Computed values

crystal & symmetry & system & method & remark & result \\
\hline
4H-carborundum & - & defect pair of a S atom occupying a C lattice site and a N atom occupying a C lattice site, 4H polytype, charge 0, spin 1/2, on the hexagonal site of C and the quasi-cubic site of C, about Cs symmetry, nucleus: C with 4 Si at 1.88 to 1.89 Å, 3.56 Å from the atom with the most spin, mean of 2 alike & PBEsol on HSE06 geometries & probably depends on the cell's size & isotropic ¹³C hyperfine coupling a 32.6 MHz; axial ¹³C hyperfine coupling b (A∥ = a + 2b) 0.23 MHz; net spin on the atom (in its Voronoi cell) 0.007 electrons \\
H_O in a-InZnO (In:Zn = 1:1) & - & H attached to In (1.83 Å) and a second In (2.13 Å), 2.83 Å from the closest O, charge state q = 0 & r²SCAN & a learned potential made the glass & Bader charge of H -0.43 e \\
alpha-aluminum(III) oxide & R$\bar{3}$c & interstitial C atom, charge state -2, free-carrier scattering neglected, directionally averaged & r2SCAN + T-matrix and Boltzmann transport & this method missed its lab check on dopants that give free carriers; the defect's scattering is probably a little low & threshold defect concentration (lowering the lattice thermal conductivity at 300 K by 10%) 2.1e+19 cm⁻³; threshold defect concentration (lowering the lattice thermal conductivity at 300 K by 50%) 3.1e+20 cm⁻³ \\
amorphous multicomponent oxide with In, Ga and Zn cations in a mole ratio of 1:3:2 & - & Ga atom (bonded to 4 O; 3.68 Å from the defect) at interstitial H (charge +1; as a hydroxyl; nearest metals Ga at 2.4 Å, In at 2.6 Å, Ga at 2.7 Å, Zn at 2.9 Å and Ga at 3.2 Å) & r²SCAN & not checked against measurements; a learned potential made the glass; without the cell's charged background, about 0.2 eV higher per unit of positive charge; with the core hole its sign may differ & initial-state Ga 1s binding-energy shift (relative to its element's mean in the defect-free film) 0.05 eV; initial-state Ga 1s binding-energy shift (relative to the same atom without the defect) 0.13 eV \\